{"compound": "diamond cubic Si", "space_group": "Fd-3m", "system": "interstitial C, charge -1, spin 1/2, about Cs symmetry, nucleus: Si with 4 Si at 2.36 to 2.44 Å, 5.72 Å from the atom with the most spin", "method": "PBEsol on HSE06 geometries", "spin density integrated over the atom's Voronoi cell [electrons]": 0.035}
{"compound": "4H-silicon carbide", "space_group": "P63mc", "system": "C-site F complexed with a vacancy on the C sublattice (FC–VC), 4H polytype, charge 0, spin 1/2, on the quasi-cubic site of C and the quasi-cubic site of C, about C1 symmetry, nucleus: Si with 3 C at 1.88 to 1.96 Å and 1 Si at 2.43 Å, 2.96 Å from the atom with the most spin", "method": "DD-PBE0 on HSE06 geometries", "spin density integrated over the atom's Voronoi cell [electrons]": 0.034}